First-principles data

the gas-phase addition Ta((CH3)3CN)(N(CH3)2)3 + CH3OH → Ta((CH3)3CNH)(N(CH3)2)3(CH3O) by ωB97M-V//ωB97X-D3(BJ) (remark: not checked against measurements) -> reaction enthalpy at 298 K -112.4 kJ/mol, Gibbs energy of reaction at 100 °C and 1 bar -49.4 kJ/mol, Gibbs energy of reaction at 200 °C and 1 bar -32.2 kJ/mol, Gibbs energy of reaction at 300 °C and 1 bar -15.3 kJ/mol, Gibbs energy of reaction at 400 °C and 1 bar 1.5 kJ/mol
clean Rh(111) surface, O atom (bonded to H and O) of intact adsorbed H2O2, coverage = 1.01/nm2 by r2SCAN ΔSCF on r2SCAN+rVV10 geometries (remark: at best metastable, as a reacted form is lower) -> core-level O 1s binding energy (from the Fermi level, calibrated to one measured line) 531.74 eV
Ge dangling bond (Ge_3≡Ge•) with added H near the Al$_2$O$_3$/Ge(001) interface, top interface Al$_2$O$_3$/Ge(001), no. 1, 0.3 Å on the Ge side by HSE06 hybrid DFT (remark: one site in one model; includes a wider rearrangement of the stack; a lower structure may be missing; not checked against measurements) -> passivation reaction energy (negative if exothermic) exchanging atoms with H2 molecules (Fermi level at mid-gap of Ge) 0.68 eV
K adatom defect on a suspended 1T-SnS$_2$ monolayer by rev-vdW-DF2 (remark: depends on the cell's size; not checked against measurements) -> formation energy when neutral (from bcc K) -2.03 eV